Simulation summary

HSE06 ΔSCF on r2SCAN geometries run on amorphous InGaZnO4 of low density (5.24 g/cm³), O atom (neighbours Ga at 1.81 Å (which has 4 O), Zn at 1.89 Å (3 O), In at 2.08 Å (5 O)), defect-free, quenched sample 4 (remark: not checked against measurements; a learned potential made the glass) finished: core-level O 1s binding-energy shift (relative to its element's mean in the defect-free film) = 0.65 eV